DFT results

PBEsol ΔSCF on r2SCAN+rVV10 geometries run on SiO2(101) (α-cristobalite, single SiOH: 4.9 nm⁻²), C atom (in C7H9MgO3; bonded to H and 2 C; C-C 1.37 to 1.44 Å) of the adsorbed product of the step O-Mg(EtCp)* + O3 → O-Mg(EtCpO3)* (earlier: Mg(EtCp)2 binds at O-H and loses EtCp as EtCpH), 0.61 nm⁻² coverage (remark: not checked against measurements; the product may have lower forms) finished: core-level C 1s binding-energy shift (relative to C bonded to H, 2 C and Mg in gaseous Mg(EtCp)2, C-C 1.42 Å, C-Mg 2.32 Å) = 0.33 eV